Formula; Space group; System; Theory; Remark; Result
CaMg2P2O8; P-3; -; HSE06; -; "a-axis lattice constant 5.157 Å; c-axis lattice parameter 7.606 Å; mass per unit volume 2.641 g cm⁻³; average nearest-neighbour interatomic distance 1.653 Å; shortest interatomic distance 1.505 Å"
W3Si5C8; Pm; neutral vacant C site (site 8 of 8), 64-atom supercell, referenced to the pure elements; HSE06; doubtful: it includes the strain energy of another functional's geometry; formation energy 0.96 eV
Mg-Zr-Al compound MgZrAl; -; (10-10) slab, thickness ≈ 14 Å, indices referred to the ordered cell, Si substituted for the outermost Al; HISS; -; electron work function 3.94 eV
calcium copper oxide CaCuO2; P4/mmm; substitutional Cd impurity at the Cu site, 1/8 substitution; r²SCAN; -; "a-axis lattice constant 3.889 Å; c-axis lattice parameter 3.156 Å; average bond length at the dopant site (4 nearest neighbors) 2.096 Å; volumetric strain based on volume per atom 2.649 %"
Mg-Ni-Sn compound Mg3Ni8Sn; Cm; neutral vacant Mg site (next to 4 Mg and 12 Ni), 36-atom simulation cell; PBEsol; -; density of states within about 0.4 eV of the Fermi energy 0.991 states/eV per atom
ordered Cd0.25Zn0.75Te; P1; neutral vacant Zn site (site 1 of 3), 32-atom supercell, referenced to the pure elements; PET-OMat-S (machine-learned potential); -; formation energy 2.12 eV
Ti5C3Si2; C2/m; -; HSE06; -; theoretical band gap E_g 0.00 eV
strontium cobalt germanide SrCoGe2; R-3m; (11-20) surface plane, 4.0 Å thick film; PBEsol; -; "average nearest-neighbour interatomic distance 2.550 Å; separation of the film's two opposite outermost atomic planes 2.201 Å; shortest interatomic distance 2.310 Å"
β-K2SO4-type Ba2SiO4; -; -; evGW0@r2SCAN; -; "theoretical largest gap near E_F 7.101 eV; theoretical HOMO-LUMO gap 7.101 eV"
Ta-Ti-Nb-Al compound TaTi6Nb5Al12; I4mm; -; PET-OMAD-S (machine-learned potential); -; K_0 123 GPa
barium platinum phosphide BaPtP2; P2/m; neutral vacant P site, 32-atom supercell, referenced to the pure elements; optPBE-vdW; doubtful: it includes the strain energy of another functional's geometry; formation energy 1.87 eV
Ag2HgGeSe3Te; Cm; substitutional Cu impurity at the Ag site, 1/8 substitution; HSE06; doubtful: it includes the strain energy of another functional's geometry; substitution energy -0.12 eV